Calculated properties

crystal, symmetry, system, theory, remark, result
tetragonal (P42/nmc) HfO2 co-doped with 6.25 at.% Al and 6.25 at.% V (cation basis), -, "0 GPa, Hf28Al2V2O64 quasirandom supercell, single configuration", HSE06 on r2SCAN+rVV10 geometries, "not checked against measurements; the tetragonal cell is distorted, and is tetragonal only on average", theoretical energy band gap (counting any defect levels) 3.94 eV
amorphous oxide with a metal composition of In:Ga:Zn = 1:2:1, -, "O atom (neighbours Ga at 1.82 Å (which has 4 O), Ga at 1.94 Å (5 O), In at 2.05 Å (5 O)), defect-free, melt-quenched sample 7", r2SCAN, not checked against measurements; a learned potential made the glass, "ΔEB(O 1s, initial state) with respect to the pristine-film O average -0.22 eV"
SiC, P63mc, "Sc on Si's site at the C core of the basal 90° Shockley partial, 4H polytype, Burgers vector 1/3⟨1-100⟩, line along ⟨11-20⟩, glide plane (0001), core structure: glide set, with the double-period reconstruction, one defect per 12.3 Å of line", r2SCAN, not checked against measurements, "charge transition level ε(0/-1) at the dislocation core, relative to the bulk VBM 0.85 eV; bulk defect level (0/-1) above Ev 0.23 eV"
beta-Si3N4, -, "Rh in an interstitial position, charge -2, spin 1/2, about C3h symmetry, nucleus: Si with 4 N at 1.73 to 1.75 Å, 3.08 Å from the atom with the most spin, mean of 6 alike", HSE06, this charge is never the stable one; the isotropic part lacks core polarization, ²⁹Si isotropic hf coupling (Axx + Ayy + Azz)/3 2.51 MHz; ²⁹Si anisotropic HFCC A_aniso (A∥ = A_iso + 2A_aniso) -0.29 MHz
α-Al2O3, -, "Ta in an interstitial position, total magnetic moment 0 μB for q = +3 and 1 μB for q = +2, metastable configuration at q = +2", HISS, one charge is never the lowest (negative U); it has rearranged away from the named sites; such values missed their lab check, "Franck–Condon energy EFC in final charge state +3, from the ground-state geometry of initial charge state +2 1.19 eV; Huang-Rhys parameter for charge state +3, from the relaxed geometry of charge state +2 17; effective harmonic phonon energy of the q = +3 potential energy curve in the +3/+2 configuration coordinate diagram 61 meV; Franck–Condon energy EFC in final charge state +2, from the ground-state geometry of initial charge state +3 1.17 eV; Huang-Rhys parameter for charge state +2, from the relaxed geometry of charge state +3 17; effective harmonic phonon energy of the q = +2 potential energy curve in the +3/+2 configuration coordinate diagram 60 meV"
clean GaN(10-10) surface, -, "O atom (in C6O5W; bonded to C, and to Ga of the surface; O-C 1.19 Å, O-surface Ga 2.14 Å) of reacted W(CO)6 (split into C6O5W (on Ga and N) and O (on Ga)), adsorption density 1.01 nm⁻²", r2SCAN+rVV10, other products may be lower, height relative to the topmost heavy atom of the surface before adsorption 1.8 Å
"SiMe3(NMe2) adsorbed on AlN(10-10), with one OH on each top Al and one H on each top N", -, "coverage 1.08 per nm², intact", r2SCAN+rVV10, "the surface is metastable, as it has a lower form", shortest donor-H-to-acceptor distance in O-H···N hydrogen bonds from the surface 1.84 Å; largest change in silicon-nitrogen bond length on adsorption 0.021 Å; largest change in carbon-nitrogen bond length on adsorption 0.013 Å
monoclinic HfO2, P21/c, "Sc on Hf's site next to a vacancy of O, charge 0, spin 1/2, on the O site with 3 Hf at a mean 2.08 Å, about C1 symmetry, nucleus: Hf with 6 O at 2.03 to 2.22 Å, with the most spin", PBEsol on HSE06 geometries, "hardly checked against measurements for such a metal; the orbital term is left out, and may be large; the isotropic part lacks core polarization", A_iso(¹⁷⁷Hf) 179 MHz; dipolar ¹⁷⁷Hf hyperfine coupling constant T (A∥ = a_iso + 2T) 13.4 MHz
wet-etch step in which HF in water breaks the Zr-O bond of the ZrO2 cluster model Zr(OH)3-OZr(OH)3, -, "2 added explicit waters, c(etchant) = 1 mol/L, via initial addition of the new group to the metal", PBE0-D3(BJ)/SMD//B3LYP-D4, "this method missed its lab check; the change with temperature is unreliable; the metal has fewer neighbors than in many solids, so may react far more easily than its film; the metal may hold too few waters; ωB97M-V's barriers on metals are below measured ones; forms with a further bridge, which can be much lower, were left out", log10 of the Eyring rate constant per bond (s⁻¹) at 80 °C and 1 M etchant 5.4
an N vacancy with added S near the interface of Al2O3 on GaN(0001), -, "1.5 Å into the GaN from interface 1, the Ga face, (0001), of GaN against Al2O3", HISS, one site in one model; the defect moves or rebonds away from this site; includes a wider rearrangement of the stack; not checked against measurements, "passivation reaction energy (negative if exothermic) exchanging atoms with orthorhombic S8 (Fermi level at mid-gap of GaN) -1.71 eV; passivation reaction energy (negative if exothermic) from H2S, releasing H2 (Fermi level at mid-gap of GaN) -1.22 eV"
reaction Pt(CH3)2(cod)* → Pt(cyclo[CH2CH2CHCHCH2CHCHCH])(CH3)2* + H* on Pt(111), -, "cod: 1,5-cyclooctadiene", r2SCAN+rVV10//rev-vdW-DF2, the same calculation in rev-vdW-DF2 missed its lab check; it probably has a faster way to split, activation energy from the adsorbed reactant 0.50 eV; ETS − E(gas-phase reactant) -2.17 eV
free-standing 2H-WSe2 monolayer with an adsorbed Ca atom, -, -, HSE06, "lacks dispersion, which matters here; not checked against measurements", binding energy of the free neutral atom to the sheet (positive if bound) 0.41 eV
bixbyite In2O3, Ia-3, "Tc on In's site, charge +1, spin 3/2, on the In site with 6 O at a mean 2.18 Å, about S6 symmetry, nucleus: O with 4 In at 2.12 to 2.23 Å, 4.08 Å from the atom with the most spin, mean of 6 alike", r2SCAN on HSE06 geometries, -, ¹⁷O quadrupole coupling constant -1.15 MHz; Voronoi spin population of the atom 0.011 electrons
CCHCHCC* → CCHCHC* + C* on Rh(100), -, -, RPBE//rev-vdW-DF2, -, activation energy from the adsorbed reactant 0.99 eV
H-terminated Si(110) (one H per surface Si atom), -, "etch step (*Si)(*SiH)SiF2 + F2(g) → (*Si)SiF3 + *SiHF (F2 breaking the Si-Si chain bond; once the site has reacted with 1 HF), 1.25 nm² surface cell", r2SCAN+rVV10, the molecule's second half may instead land elsewhere or escape, ΔZPE_rxn (separated reactants → product) 0.11 eV
MgZnO2, No. 26, "Au replacing Zn, ordered compound, μi set to the pure elements", r2SCAN with HSE06 band edges, not checked against measurements, energy of defect formation with the Fermi level at the gap centre 5.09 eV; preferred defect charge q with the electron chemical potential at mid-gap 0.00 e
"MFM capacitor at V = 0 (film: Pca21 ZrO2 (001), both electrodes: W (110))", -, "8 cation planes thick, bcc W strained to fit the film, abrupt single-domain model, polarization counted from cubic fluorite, with 1/2 F added for each outermost cation at its top interface, polarized away from the top interface", r2SCAN+rVV10, not checked against measurements; includes any change in the interface's reconstruction, "energy change from the stoichiometric interface (relative to F2 at 0 K, uncorrected) -4.14 eV per F added"
YAl3N4, No. 8, "Gd replacing Al, chemically ordered alloy, 2a site, 4 N neighbors, mean bond length 1.96 Å", r2SCAN, this charge state isn't settled, nearest-neighbor Gd-N distance (charge state +1) 2.21 Å; gadolinium displacement from the lattice site in the +1 charge state 0.05 Å
α-quartz SiO2, P3221, "Ge on Si's site next to interstitial Cu, charge +2, spin 1/2, about C1 symmetry, nucleus: Cu with 4 O at 1.88 to 2.24 Å, part of the defect and with the most spin", PBEsol on HSE06 geometries, "transition-metal guests' couplings missed their lab check; much of the isotropic part may be the PAW potential's error; the orbital term is left out, and may be large", ⁶³Cu isotropic hyperfine constant 172 MHz
Cu, No. 225, "periodically ordered alloy containing 1 Ag_Cu per 16 Cu lattice sites, Cu15Ag, no net charge, symmetry Im-3m, stretched along [110], other stresses zero", RPBE, not checked against measurements; earlier instabilities weren't tested, ideal tensile strength σ_ideal at the first Cauchy stress maximum 3.95 GPa; engineering tensile strain at peak stress 7.5 %; Δσ_ideal/σ_ideal(pure host) -10.9 %
In-Zn-O in the amorphous phase (In:Zn at. ratio 2:1), -, "O atom (bonded to 3 In; 3.25 Å from the defect) at an O vacancy (charge +2; the missing O was bonded to 1 In and 3 Zn; nearest metals Zn at 1.8 Å, Zn at 2.0 Å, In at 2.7 Å, Zn at 2.7 Å and In at 3.3 Å)", r2SCAN, "not checked against measurements; a learned potential made the glass; without the cell's charged background, about 0.2 eV higher per unit of positive charge; with the core hole its sign may differ", "ΔEB(O 1s, initial state) with respect to the pristine-film O average -0.69 eV; initial-state chemical shift of the O 1s XPS binding energy from the same atom's defect-free value 0.10 eV"
the reaction SiBr(CH3)2* → Si(CH3)2* + Br* on W(110), -, -, r2SCAN+rVV10//rev-vdW-DF2, not checked against measurements, ΔE of reaction with adsorbates at infinite separation -3.49 eV
hexagonal La2O3, No. 164, "Cr replacing La, q = +3", r2SCAN, such values missed their lab check, "mean initial-state O 1s binding energy shift of 2 atoms at 1.6 Å from the defect centre, relative to the pristine crystal 3.16 eV; mean initial-state O 1s binding energy shift of 2 atoms at 1.7 Å from the defect centre, relative to the pristine crystal 3.15 eV; initial-state O 1s core-level binding energy shift relative to the pristine crystal for an atom 3.5 Å from the defect center -0.02 eV; mean initial-state O 1s binding energy shift of 2 atoms at 3.6 Å from the defect centre, relative to the pristine crystal 0.00 eV; initial-state O 1s core-level binding energy shift relative to the pristine crystal for an atom 4.4 Å from the defect center 0.40 eV"
BAs, No. 216, "under (001)[110] shear, all other stress components relaxed", r2SCAN, -, strain normal to the shear plane at 28% shear strain 6.5 %